Calculated properties

Within PBEsol+DMFT, TiWO3 [C2/m] is found to have a max. long-lived d moment (PM state) of 0.346 μB, a largest unscreened (instantaneous) d-shell local moment of 1.348 μB and a mass enhancement m*/m of 1.399.
MoMgCaBaO₆ [F-43m, no. 216] was studied in HSE06 hybrid DFT, where its heat of formation equals -2.7 eV per atom.
Within DFT-LDA, the (100) surface of HfCu2Si2 [I4/mmm] (3.7 Å film) is found to have a calculated E_g of 0.0 eV.
HfTiSi [P4/nmm] was studied in AM05 (remark: doubtful: it includes the strain energy of another functional's geometry), where its heat of formation equals -0.8 eV per atom.
Na_{Ca} (next to 12 Au and 2 Ca) in BiAu₃Ca₂ [P6/mmm, no. 191] (1 of 12 replaced) was studied in DFT (PBEsol), where its ΔE_sub equals 1.9 eV.
Within r2SCAN meta-GGA, V_{Y}⁰ in In₃YTe₄ [R-3m, no. 166] (periodic cell with 32 atoms) is found to have a near-Fermi-level density of states (DOS, window half-width ≈ 0.4 eV) of 0.281 states/eV per atom.
Within SOGGA11, Co_{Sn} in alpha-SnS [Pnma, no. 62] (1 of 16 replaced) (remark: doubtful: the moment doesn't fit the electron count, so bands are partly filled on this k-mesh) is found to have a total magnetic moment per cell of 2.867 μB and a maximum spin magnetic moment on a single atom of 2.188 μB.
P_{Se}⁰ in La₃PSe₂ [Immm, no. 71] (periodic cell with 30 atoms) was studied in r2SCAN meta-GGA, where its near-Fermi-level density of states (DOS, window half-width ≈ 0.4 eV) equals 0.431 states/eV per atom.